With r²SCAN, we obtain for Sc₂Pd₂Ga (C2/c) a resistivity–mean free path product along the worst axis of 25.5 ×10⁻¹⁶ Ω m².

With r²SCAN, we obtain for Sc₃CoGa (Fmmm) a total magnetic moment per atom of 0.00 μB/atom.

With r2SCAN+rVV10, we obtain for C20H13ClO2S (P-1) a convex hull distance ΔE_hull of 246 meV/atom, an E_coh of 5.30 eV per atom and a theoretical density of 1.55 g/cm^3.

With r2SCAN+U, we obtain for CaCdFeF₆ (P4₂nm) a conduction-band density-of-states effective mass of 0.35 m₀, a N_C (300 K) of 5.2e+18 cm^-3, a separation between the lowest conduction band and the next one of the same spin of 1.31 eV, a ΔE from CBM to opposite-spin CBM of 0.18 eV, a DOS effective mass m*_DOS (holes) of 17 m₀ and a VB effective density of states at 300 K of 1.8e+21 cm^-3.